Calculated properties

formula; space group; experiment; method; remark; result
RuTeF; P3m1, no. 156; -; DFT (r2SCAN); -; calculated bandgap energy 0.00 eV
RbKBaSrCl6; R3, no. 146; -; DFT (PBEsol); doubtful; orientationally averaged effective hole mass (harmonic average) 5.808 m₀
Au2CoSnS4; I-42m, no. 121; -; AM05; doubtful: it includes the strain energy of another functional's geometry; E_f -0.05 eV per atom
bismuth niobate (BiNbO4); C2, no. 5; BiNbO4 (phase not stated): band gap = 2.6 eV; vdW-DF2; -; calculated bandgap energy 2.69 eV